Calculated properties

When Ta2TiVC4 in Pmm2 is calculated with WC, the calculated band-gap energy is 0.0 eV.

When CoNiZn2 in I4/mmm, no. 139 is calculated with PBEsol, the calculated band-gap energy is 0.0 eV.

We ran vdW-DF2 on BaScCuSe3 in Cmcm (on the lattice of BaScCuS3) and found that its calculated band-gap energy is 0.6 eV.

We ran r2SCAN+rVV10 on LaIr2B2N in Fmmm, no. 69 and found that its calculated band-gap energy is 0.0 eV.

We ran HSE06 on AlBNP in Pmm2, no. 25 (-2.4% uniaxial strain along [001]) and found that its calculated band-gap energy is 0.0 eV.

We ran DD-RSH-CAM on zinc-blende ZnS in F-43m (+0.8% biaxial strain in the (110) plane) and found that its calculated band-gap energy is 3.9 eV. In the lab, unstrained ZnS (sphalerite, F-43m) shows a band gap of 3.67 eV.

We ran HISS on Hg4Mg2SeTe5 in Cm and found that its calculated band-gap energy is 1.1 eV.

When SrPbFeNbO6 in F-43m, no. 216 is calculated with WC (remark: not the ground state; doubtful: the run may have ended in a false, metastable or unconverged electronic or spin state), the calculated band-gap energy is 0.0 eV.

When BiNbO4 in P2/c, no. 13 is calculated with evGW0@r2SCAN, the calculated band-gap energy is 3.4 eV. When BiNbO4 (phase not stated) is measured, the band gap is 3.5 eV.

When Ti4InC2S in P-6m2, no. 187 is calculated with r2SCAN, the calculated band-gap energy is 0.0 eV.

We ran PBEsol on Ir3Cu in R-3m, no. 166 and found that its calculated band-gap energy is 0.0 eV.

We ran HISS on Al6PAs4Sb in P3m1 and found that its calculated band-gap energy is 1.5 eV.

When ZnMnSn in P4/nmm, no. 129 (on the lattice of MgMnSn) is calculated with HSE06, the calculated band-gap energy is 0.0 eV.

We ran HSE06 on TiSi2C3 in P3m1, no. 156 (at 5 GPa) and found that its calculated band-gap energy is 2.0 eV.

We ran CAM-B3LYP on SrH2S2 in P-3m1, no. 164 and found that its calculated band-gap energy is 7.5 eV.

We ran PBE0 on MgCd2HgTe4 in Pm, no. 6 (at 4 GPa) and found that its calculated band-gap energy is 2.2 eV.